r²SCAN predicts that an extra molybdenum atom in compacted amorphous SiO2 (ensemble mean over amorphous models, lowest-energy site in each) (remark: not checked against measurements; the glass is a bond-switching model) has an E(+3/+2) - E_VBM of 1.28 eV, an E(+2/+1) - E_VBM of 2.69 eV and an E(+1/0) - E_VBM of 3.62 eV. HSE06 predicts that C on O's site next to interstitial Li in alpha-quartz SiO2 (P3221) (net spin 1 μB at charge +2 and 2 μB at charge +1, in a metastable form at charge +2) (remark: one charge is never the lowest (negative U); it has rearranged away from the named sites; the pair isn't bound at some charges) has an E(+2/+1) - E_VBM of 0.80 eV and an E_CBM - E(+2/+1) of 7.02 eV. DD-r²SCAN gives Ga at the Si position next to Mg at the Si position in 4H-SiC (lowest-energy structure taken separately for each charge) (remark: the spin is unsure; not checked against measurements) an acceptor ionization energy (0/-1) of 0.80 eV, a dε(0/-1)/dP, referenced to the VBM of 1 meV/GPa and a shift per unit pressure of the (0/-1) trap depth measured from the conduction band edge, EC − ET of 2 meV/GPa. r²SCAN+rVV10 gives H-adatom-decorated Ni_Mo in isolated 1L 2H-MoS2 (remark: such values missed their lab check) an E(-1/-2) - E_VBM of 2.38 eV, an E_CBM - E(-1/-2) of -0.61 eV and a (-1/-2) charge transition level relative to the vacuum level of -3.78 eV. r²SCAN gives a substitutional Zn dopant next to a substitutional Zn dopant in diamond cubic Si (lowest-energy structure taken separately for each charge) an E(-1/-2) - E_VBM of 0.45 eV, a dε(-1/-2)/dP, referenced to the VBM of 2 meV/GPa and a shift per unit pressure of the (-1/-2) trap depth measured from the conduction band edge, EC − ET of -20 meV/GPa. r²SCAN gives Ti at the La position in hexagonal La2O3 (P-3m1) (total magnetic moment 0 μB for q = -1 and 1 μB for q = -2) (remark: the spin is unsure; this method missed its lab check) an E(-1/-2) - E_VBM of 4.10 eV and an E_CBM - E(-1/-2) of 0.12 eV. DD-RSH-CAM + a hydrogenic model with r²SCAN's band mass gives K in an interstitial position in rhombohedral Sb2Te3 (remark: an unsure finite-size correction; a lower state may be missing; spin-orbit coupling matters here, and is left out; this method missed its lab check) an E(+1/0) - E_VBM of 0.28 eV and a donor ionization energy (+1/0) of 0.00 eV. DD-r²SCAN gives antisite N on the B sublattice in hexagonal BN (total magnetic moment 0 μB for q = +2 and 1 μB for q = +1) an E(+2/+1) - E_VBM of 0.65 eV and an E_CBM - E(+2/+1) of 6.09 eV. dielectric-dependent range-separated hybrid r²SCAN predicts that Zr-site Co in free-standing 1T-ZrS2 single layer (remark: the defect holds the carrier little better than the perfect sheet does; a charge is only barely stable; such values missed their lab check) has an E(+2/+1) - E_VBM of 0.30 eV, an E_CBM - E(+2/+1) of 2.55 eV and a (+2/+1) charge transition level relative to the vacuum level of -7.20 eV. HSE06 gives Ta at the Hf position next to H in an interstitial position in o-HfO2 (Pca21) (lowest-energy structure taken separately for each charge) (remark: the pair may not be bound; not checked against measurements) an E(+2/0) - E_VBM of 3.76 eV, a dε(+2/0)/dP, referenced to the VBM of 0 meV/GPa and a shift per unit pressure of the (+2/0) trap depth measured from the conduction band edge, EC − ET of 9 meV/GPa. r²SCAN+rVV10 with HSE06 band edges gives interstitial Co in zinc-blende GaSb (F-43m) (remark: an unsure finite-size correction; a lower state may be missing; spin-orbit coupling matters here, and is left out; less sure for a partly filled d or f shell) an E(+1/0) - E_VBM of 0.82 eV and a donor ionization energy (+1/0) of 0.05 eV. r²SCAN+rVV10 on r²SCAN geometries gives an added In atom in a-SiCN:H (H content 21 at.%) (ensemble mean over amorphous models, lowest-energy site in each) (remark: not checked against measurements; the glass is a bond-switching model; the guest binds to a flaw of the glass in some cells) an E(+3/+1) - E_VBM of 0.18 eV. r²SCAN with HSE06 band edges predicts that Re at the Al position in zinc-blende AlP (remark: spin-orbit coupling matters here, and is left out; less sure for a partly filled d or f shell) has an E(+2/+1) - E_VBM of 0.49 eV, an E_CBM - E(+2/+1) of 1.80 eV, an E(+1/0) - E_VBM of 1.03 eV and a donor ionization energy (+1/0) of 1.25 eV. r²SCAN gives N on O's site in anatase TiO2 (I41/amd) (net spin 2 μB at charge +3 and 1 μB at charge +2, in a metastable form at charge +2) (remark: one charge is never the lowest (negative U); this method missed its lab check) an E(+3/+2) - E_VBM of 1.37 eV and an E_CBM - E(+3/+2) of 1.15 eV. DD-r²SCAN predicts that Al at the Si position next to antisite Si on the N sublattice in β-Si3N4 (P63/m) (N site type: 3 × Si at mean 1.73 Å, spin polarization 1 μB at q = +1 and 0 μB at q = 0) (remark: one charge is never the lowest (negative U); the pair isn't bound at some charges) has an E(+1/0) - E_VBM of 2.32 eV and a donor ionization energy (+1/0) of 4.63 eV. r²SCAN+rVV10 with HSE06 band edges gives Zn in an interstitial position in Al4Sb3As (P-43m) (alloy with an ordered atomic arrangement) (remark: a charge may not be stable; a lower state may be missing; spin-orbit coupling matters here, and is left out) an E(+2/+1) - E_VBM of 0.24 eV and an E_CBM - E(+2/+1) of 1.19 eV. HSEsol gives Cd on Ga's site next to Sn on Ga's site in wurtzite GaN (P63mc) (in its lowest form at each charge) (remark: not checked against measurements) an E(+1/0) - E_VBM of 0.06 eV, a dε(+1/0)/dP, referenced to the VBM of -4 meV/GPa and a shift per unit pressure of the (+1/0) trap depth measured from the conduction band edge, EC − ET of 40 meV/GPa. r²SCAN with HSE06 band edges gives P on O's site in cubic SrTiO3 (Pm-3m) (remark: a charge may not be stable; an unsure finite-size correction; the host's gap is unsure; this method missed its lab check) an E(+7/+5) - E_VBM of 2.39 eV and an E_CBM - E(+7/+5) of 0.94 eV. DD-RSH-CAM predicts that Li on Y's site in rhombohedral YOF (R-3m) (remark: the host's gap may be too wide) has an E(0/-2) - E_VBM of 3.25 eV and an E_CBM - E(0/-2) of 5.27 eV. r²SCAN gives N on O's site in theta-Al2O3 (C2/m) (on the O site with 3 Al neighbours at a mean 1.79 Å, net spin 0 μB at charge +1 and 1 μB at charge 0) (remark: this method missed its lab check) an E(+1/0) - E_VBM of 0.27 eV and a donor ionization energy (+1/0) of 5.30 eV. DD-RSH-CAM predicts that Sr at the Ga position in GaAl3P4 (P-43m) (alloy with an ordered atomic arrangement) (remark: this method missed its lab check) has an E(+1/0) - E_VBM of 0.25 eV, a donor ionization energy (+1/0) of 2.21 eV, an acceptor ionization energy (0/-1) of 0.79 eV and an E_CBM - E(0/-1) of 1.67 eV. r²SCAN predicts that Sn at the In position next to a P vacancy in zinc-blende InP (F-43m) (lowest-energy structure taken separately for each charge) has an E(+2/0) - E_VBM of 0.50 eV, a dε(+2/0)/dP, referenced to the VBM of -65 meV/GPa and a shift per unit pressure of the (+2/0) trap depth measured from the conduction band edge, EC − ET of 150 meV/GPa. r²SCAN+rVV10 on r²SCAN geometries gives a single La impurity in porous organosilicate glass (SiCOH) with methyl groups numbering two-thirds of the Si atoms (ensemble mean over amorphous models, lowest-energy site in each) (remark: not checked against measurements; the glass is a bond-switching model) an E(+2/+1) - E_VBM of 1.62 eV and an E(+1/0) - E_VBM of 4.86 eV. PBEsol on r²SCAN geometries predicts that atomic Ni incorporated interstitially in a-C:H ([H] = 36 at.%) (ensemble mean over amorphous models, lowest-energy site in each) (remark: not checked against measurements; the glass is a bond-switching model; inside a band) has an E(+1/0) - E_VBM of -0.08 eV and an acceptor ionization energy (0/-1) of 2.28 eV. DD-RSH-CAM gives Cr in an interstitial position in orthorhombic Sb2Se3 (remark: a lower state may be missing; less sure for a partly filled d or f shell; this method missed its lab check) an E(+3/+2) - E_VBM of 0.31 eV and an E_CBM - E(+3/+2) of 1.06 eV. r²SCAN+rVV10 with HSE06 band edges + a hydrogenic model with r²SCAN's band mass predicts that Ca on Sb's site in BiSbTe3 (P2/m) (an ordered alloy) (remark: an unsure finite-size correction; spin-orbit coupling matters here, and is left out; this method missed its lab check) has an acceptor ionization energy (0/-1) of 0.00 eV and an E_CBM - E(0/-1) of 0.60 eV. r²SCAN predicts that interstitial Ag in amorphous Zr2Al2O7 (ensemble mean over amorphous models, lowest-energy site in each) (remark: not checked against measurements; a learned potential made the glass) has an E(+2/+1) - E_VBM of 0.52 eV. r²SCAN+rVV10 predicts that P on S's site in free-standing monolayer WS2 (2H) under 2% biaxial tension (remark: such values missed their lab check) has an acceptor ionization energy (0/-1) of 0.52 eV, an E_CBM - E(0/-1) of 0.95 eV and a (0/-1) charge transition level relative to the vacuum level of -5.30 eV. r²SCAN gives interstitial Ir in amorphous Si4O5N2 (ensemble mean over amorphous models, lowest-energy site in each) (remark: not checked against measurements; a learned potential made the glass) an E(+1/0) - E_VBM of 1.12 eV and an acceptor ionization energy (0/-1) of 2.74 eV. HISS gives Cu at the Ga position in 3C-GaP (total magnetic moment 2 μB for q = 0 and 1 μB for q = -1) (remark: this method missed its lab check) an acceptor ionization energy (0/-1) of 0.38 eV and an E_CBM - E(0/-1) of 2.16 eV. Experimentally, GaP (F-43m) has a defect level above the valence band of 0.5 eV (for Cu, acceptor, neutral to singly ionized (0/-), substitutional Ga site). Experimentally, GaP (zincblende, F-43m) has a defect level above the valence band of 0.39 eV (for Cu, deep acceptor). dielectric-dependent range-separated hybrid r²SCAN gives in-plane Cl_Se + V_Se pair in a suspended 2H-MoSe2 monolayer (remark: such values missed their lab check) an E(+1/0) - E_VBM of 0.90 eV, a donor ionization energy (+1/0) of 1.54 eV, a (+1/0) charge transition level relative to the vacuum level of -5.09 eV, an acceptor ionization energy (0/-1) of 1.90 eV, an E_CBM - E(0/-1) of 0.53 eV and a (0/-1) charge transition level relative to the vacuum level of -4.08 eV. DD-RSH-CAM gives interstitial Pt in MgZnSe2 (P-4m2) (an ordered alloy) (remark: a lower state may be missing; spin-orbit coupling matters here, and is left out; less sure for a partly filled d or f shell; a charge may not be stable; this method missed its lab check) an E(+2/+1) - E_VBM of 0.92 eV, an E_CBM - E(+2/+1) of 2.83 eV, an E(+1/0) - E_VBM of 1.12 eV and a donor ionization energy (+1/0) of 2.63 eV.